DFT results

With HSEsol, we obtain for chiolite Na5Al3F14 a computed band gap of 9.12 eV.
With PBE0, we obtain for β-FeSe (No. 129) a computed band gap of 2.37 eV.